Calculated properties

At the N12 level, ZrTiSn2Se2 in P4mm (at 1 GPa) shows a density of states within about 0.2 eV of the Fermi energy of 0.425 states/eV per atom.

According to BEEF-vdW, Sb4S3 in R-3m (-2% biaxial strain in the (0001) plane) (remark: doubtful: it relaxed to a cell whose proportions differ from the given one's by over 8%) has a ΔE vs. the undeformed cell of 2.443 meV per atom and a mean in-plane stress σ∥ (positive = tensile) of -0.816 GPa.

At the HSE06+D3(BJ) level, HF3 in P21/m shows a calculated band gap of 5.74 eV.

According to DFT-r2SCAN, SrLiAs in P63/mmc has a calculated band gap of 1.66 eV.